With HSE06 with spin–orbit coupling, we obtain for the GaPSb (Sb content 62.5%)/InAlP (In content 43.75%) heterojunction grown on GaAs(001) a conduction-band offset (In$_{0.4375}$Al$_{0.5625}$P minus GaP$_{0.375}$Sb$_{0.625}$) of -0.197 eV, a valence-band offset (GaP$_{0.375}$Sb$_{0.625}$ minus In$_{0.4375}$Al$_{0.5625}$P) of 1.45 eV, a calculated bandgap of GaP$_{0.375}$Sb$_{0.625}$ of 0.919 eV and a calculated bandgap of In$_{0.4375}$Al$_{0.5625}$P of 2.18 eV. With r²SCAN, we obtain for the Hf/ZnTe(110) metal-semiconductor junction a γ$_{int}$ of 0.437 J/m². With GGA-PBEsol, we obtain for Ir5Zn2GaAl2 in P4/mmm a ρ of 15.04 g/cc, a signed distance to the hull of all other phases (positive above) of 26 meV per atom and a N(E$_F$) of 0.23 per eV per atom. Calculations on Fm-3m CaF2(111) on P-3m1 La2O3(0001) with r²SCAN+rVV10 yield a work of separation of 1.46 J/m², a closest atomic contact across the interface of 2.43 Å and an interfacial dipole energy of 0.601 eV. With r²SCAN+rVV10, we obtain for cubic KMgF$_3$(100) on a perovskite CaSnO$_3$(010) substrate a work of separation of 1.95 J/m², a closest atomic contact across the interface of 1.96 Å and an interfacial dipole energy of 0.141 eV. Calculations on the trigonal MgI$_2$(0001)/trigonal Te(10-10) interface, fit 2 with r²SCAN+rVV10 with HSE06 band edges yield a valence-band offset (MgI$_2$ minus Te) of -2.09 eV and a conduction-band offset (MgI$_2$ minus Te) of 1.63 eV. With r²SCAN+rVV10, we obtain for orthorhombic Co$_2$Si(001) on a zinc-blende AlSb(110) substrate (remark: this method failed a lab check: work of separation) a work of separation of 2.44 J/m². With r²SCAN+rVV10 with HSE06 band edges, we obtain for the rock-salt MgO(100)/orthorhombic Al$_4$CO$_4$(010) interface a valence-band offset (MgO minus Al$_4$CO$_4$) of 0.531 eV and a conduction-band offset (MgO minus Al$_4$CO$_4$) of 2.01 eV. Calculations on the monolayer antimonene/NbS$_2$ interface with r²SCAN+rVV10 with HSE06 band edges (remark: this method failed a lab check: a barrier's change between two contacts, against spectra) yield a Schottky barrier height for electrons of 1.47 eV and a Schottky barrier height for holes of 0.00339 eV. Calculations on hexagonal Zr$_3$Al$_3$C$_5$(0001) on a cubic CdF$_2$(111) substrate with r²SCAN+rVV10 yield a closest atomic contact across the interface of 1.76 Å and an interfacial dipole energy of -1.37 eV. Calculations on D0a TaNi$_3$(001) on an antifluorite K$_2$Te(111) substrate with r²SCAN+rVV10 (remark: this method failed a lab check: work of separation) yield a work of separation of 0.836 J/m². Calculations on monolayer GeS on HfN(100) with r²SCAN+rVV10 with HSE06 band edges (remark: the sheet didn't stay whole; this method failed a lab check: a barrier's change between two contacts, against spectra) yield a Schottky barrier height for electrons of 0.607 eV and a Schottky barrier height for holes of 1.79 eV. Calculations on the orthorhombic AlGaN$_2$(100) [wurtzite (11-20)]/tetragonal ZnGa$_2$S$_4$(100) interface, fit 2 with r²SCAN+rVV10 with HSE06 band edges yield a valence-band offset (AlGaN$_2$ minus ZnGa$_2$S$_4$) of -0.0845 eV and a conduction-band offset (AlGaN$_2$ minus ZnGa$_2$S$_4$) of 0.732 eV. Calculations on the cubic NaCl(100)/orthorhombic GeSe(100) interface with r²SCAN+rVV10 with HSE06 band edges yield a valence-band offset (NaCl minus GeSe) of -2.64 eV and a conduction-band offset (NaCl minus GeSe) of 2.71 eV. With r²SCAN+rVV10, we obtain for orthorhombic Cr$_3$C$_2$(100) on an orthorhombic SrSnO$_3$(010) substrate (remark: this method failed a lab check: work of separation) a work of separation of 3.01 J/m². With r²SCAN+rVV10, we obtain for P63/mmc WSe2(0001) on Cmcm InPO4(001) an interfacial dipole energy of -1.01 eV. Calculations on I4/mcm Pt3Ge(112) on P21/c Pb2O3(100) with r²SCAN+rVV10 yield a closest atomic contact across the interface of 1.76 Å and an interfacial dipole energy of 0.636 eV. With r²SCAN+rVV10 with HSE06 band edges, we obtain for Fm-3m Li2Te(111) on P-3m1 CaMg2Sb2(0001) a valence-band offset (Li$_2$Te minus CaMg$_2$Sb$_2$) of -1.80 eV and a conduction-band offset (Li$_2$Te minus CaMg$_2$Sb$_2$) of -0.0515 eV. With r²SCAN, we obtain for the (210) facet of orthorhombic RhTiAs in Pnma a workfunction of 4.37 eV. With r²SCAN, we obtain for tetragonal ZrInTe in P4/nmm a net magnetic moment μ of 0.00 μB/atom. With r²SCAN+rVV10, we obtain for TiSi$_2$(021) [Cmcm] on a rock-salt InTe(111) substrate a work of separation of 1.30 J/m², a closest atomic contact across the interface of 2.67 Å and a junction contact potential of 0.687 eV. Calculations on the rhombohedral Al$_4$C$_3$(0001)/trigonal MgAl$_2$C$_2$(0001) interface with r²SCAN+rVV10 with HSE06 band edges yield a valence-band offset (Al$_4$C$_3$ minus MgAl$_2$C$_2$) of -0.819 eV and a conduction-band offset (Al$_4$C$_3$ minus MgAl$_2$C$_2$) of -1.20 eV. With r²SCAN+rVV10, we obtain for tetragonal TiH$_2$(101) on an orthorhombic MgSiN$_2$(010) substrate (remark: this method failed a lab check: work of separation) a work of separation of 1.67 J/m². With r²SCAN+rVV10 with HSE06 band edges, we obtain for hexagonal LiPd(10-10)/rock-salt MgO(100) (remark: this method failed a lab check: a barrier's change between two metals on one substrate) a Schottky barrier height for electrons of 3.30 eV and a Schottky barrier height for holes of 3.40 eV. Calculations on the cubic KCl(110)/hexagonal CdSe(11-20) interface, fit 2 with r²SCAN+rVV10 with HSE06 band edges yield a valence-band offset (KCl minus CdSe) of -2.18 eV and a conduction-band offset (KCl minus CdSe) of 2.95 eV. As measured, SnO2 (P42/mnm) has a band gap of 3.7 eV (rutile). With HSE, we obtain for tetragonal rutile tin dioxide a calculated bandgap of 2.84 eV. Calculations on the ε-GaSe(0001)/orthorhombic GeSe(100) interface with r²SCAN+rVV10 with HSE06 band edges yield a valence-band offset (GaSe minus GeSe) of -0.568 eV and a conduction-band offset (GaSe minus GeSe) of -0.120 eV. Calculations on rutile RuO$_2$(110) on an orthorhombic CuTe(001) substrate with r²SCAN+rVV10 yield a work of separation of 0.472 J/m², a closest atomic contact across the interface of 2.69 Å and a junction contact potential of 0.997 eV. With r²SCAN, we obtain for tetragonal ordered Cd$_{1.5}$Zn$_{6.5}$OS$_7$ in P-4m2 a ρ of 4.45 g/cc, a signed distance to the hull of all other phases (positive above) of 46 meV per atom and a cohesive energy of the solid of 3.15 eV per atom. Calculations on the trigonal MgI$_2$(0001)/trigonal CaZn$_2$P$_2$(0001) interface with r²SCAN+rVV10 with HSE06 band edges yield a valence-band offset (MgI$_2$ minus CaZn$_2$P$_2$) of -2.66 eV and a conduction-band offset (MgI$_2$ minus CaZn$_2$P$_2$) of -0.0154 eV. With r²SCAN+rVV10, we obtain for cubic CaSe(100) on a tetragonal Ba$_2$CaWO$_6$(001) substrate a work of separation of 1.17 J/m², a closest atomic contact across the interface of 2.26 Å and an interfacial dipole energy of 2.04 eV. With r²SCAN+rVV10, we obtain for tetragonal La$_5$P$_4$Br in I4/m (remark: the crystal is unstable) an energy liberated by reaction with solid Al of 0.72 eV per Al atom.